DFT results

compound & symmetry & case & method & result \\
\hline
ordered NaNbSe$_{1.5}$S$_{0.5}$ & P3m1 & V$_{Se}^{×}$ (site 3 of 3), 32-site supercell & r2SCAN & average outward displacement of the defect's nearest neighbors -0.044 Å; maximum atomic displacement in the host lattice 0.050 Å \\
Ru$_{3}$Rh$_{3}$Co & R3m & (11$\bar{2}$0) facet, 5.3 Å thin film & PBEsol & mean density of states in a window of roughly ±0.2 eV centred on E$_{F}$ 1.461 states/eV per atom; spin polarisation of the electronic states near the Fermi level -7.59 %; largest single-site spin moment (m$_{max}$) 1.945 μB \\
NbMoSi & P$\bar{6}$2m & - & rMGGAC & mean density of states in a window of roughly ±0.4 eV centred on E$_{F}$ 0.394 states/eV per atom \\
Fe5GaAl4 & P4/mmm & - & PBEsol & elastic stiffness coefficient c$_{13}$ 149.1 GPa; elastic stiffness coefficient c$_{33}$ 276.6 GPa; elastic stiffness coefficient c$_{44}$ 151.4 GPa; largest single-site spin moment (m$_{max}$) 0.806 μB; isotropic Poisson ratio (VRH) 0.264; longitudinal acoustic velocity (polycrystalline average) 7.125 km/s \\